Simulation summary

Sn<sub>3</sub>TiS<sub>2</sub>Se<sub>6</sub>, Te<sub>S</sub> (next to 2 Sn and 1 Ti) in a sheet, Te doping level: 25% by DFT-HSE06 (remark: doubtful) -> ionization energy 6.26 eV
barite-type KBF<sub>4</sub>, (100)-oriented surface, 4.3 Å slab by vdW-DF3-opt2 -> ionization energy 9.00 eV
tetragonal double perovskite TaYBa<sub>2</sub>O<sub>6</sub>, (100)-oriented surface, 11.8 Å slab by DFT-r2SCAN -> ionization energy 5.78 eV
TiCaF<sub>6</sub> (space group Fm-3m), (001)-oriented surface, 4.1 Å slab by DFT (LDA) -> ionization energy 8.93 eV
ZnYPS (space group R-3m), ultrathin sheet, 2 layers thick by HSE06+D3 -> ionization energy 6.72 eV
anticotunnite Li<sub>2</sub>S, (010)-oriented surface, 9.4 Å slab by rVV10 -> ionization energy 5.17 eV
HgCd<sub>4</sub>S<sub>4</sub>Te (space group Cm), (010)-oriented surface, 4.2 Å slab by DFT-HSE06 -> ionization energy 6.26 eV
Zn<sub>2</sub>CdS<sub>2</sub>Se (space group P6<sub>3</sub>mc), (10-10)-oriented surface, 10.3 Å slab by HSEsol -> ionization energy 6.43 eV
CeSbTe, (001) film, about 9 Å thick, with S for the outermost Te by DFT-HSE06 -> ionization energy 4.92 eV
anti-K2NiF4-type K<sub>4</sub>OBr<sub>2</sub>, (100)-oriented surface, 10.2 Å slab by DFT-r2SCAN -> ionization energy 2.70 eV
GaSiO<sub>3</sub> (space group P-31m), (11-20)-oriented surface, 7.0 Å slab by WC -> ionization energy 7.26 eV
NaGeP (space group P6<sub>3</sub>mc), (10-10)-oriented surface, 12.5 Å slab by DFT-HSE06 -> ionization energy 3.95 eV
AgBaSeF (space group P4/nmm), (100)-oriented surface, 8.6 Å slab by optB88-vdW -> ionization energy 3.95 eV
NaBTiO<sub>4</sub> (space group I-4), (100)-oriented surface, 4.9 Å slab by DFT-HSE06 -> ionization energy 6.66 eV
KIO<sub>2</sub>F<sub>2</sub> (space group Pca2<sub>1</sub>), (100)-oriented surface, 12.4 Å slab by r2SCAN+D4 -> ionization energy 6.46 eV
InCuTe<sub>2</sub> (space group Pmn2<sub>1</sub>), (100)-oriented surface, 6.6 Å slab by DFT (LDA) -> ionization energy 4.93 eV
PdTeI<sub>2</sub> (space group P2<sub>1</sub>/m), ultrathin sheet, 2 layers thick by rev-vdW-DF2 -> ionization energy 5.68 eV
Li<sub>6</sub>NCl<sub>3</sub> (space group P-3m1), (11-20)-oriented surface, 5.4 Å slab by HSE12 -> ionization energy 4.08 eV
Ca2PbI6 (space group P-31m), sheet, 2 layers by HISS+SOC -> ionization energy 7.12 eV
HgCd<sub>2</sub>SSe<sub>2</sub> (space group P3m1), (11-20)-oriented surface, 4.3 Å slab by TASK -> ionization energy 5.87 eV
Sb2Te3, sheet by DFT-HSE06 -> ionization energy 5.34 eV
Al<sub>2</sub>InP<sub>2</sub>As (space group I-4m2), (100)-oriented surface, 4.0 Å slab by DFT-PBEsol -> ionization energy 5.56 eV
KCaBiI6 (space group P312), (11-20) surface, 3.9 Å film by DFT-r2SCAN -> ionization energy 6.33 eV
AgBaF<sub>5</sub> (space group P-1), (001)-oriented surface, 7.6 Å slab by r2SCAN+D3(BJ)-ATM -> ionization energy 8.78 eV